DFT results

DFT (r2SCAN) gives a Zn atom (bonded to 4 O; 2.74 Å from the defect) at interstitial H (charge +1; as a hydroxyl; nearest metals Zn at 2.4 Å, Ga at 2.5 Å, Zn at 2.7 Å, Zn at 3.3 Å and Zn at 3.3 Å) in a-InGaZnO4 (low density, 4.75 g/cc) (remark: such values missed their lab check; a learned potential made the glass; includes a lasting rearrangement of the glass) a ⁶⁷Zn C_Q of 25.3 MHz and a η (EFG) of 0.36.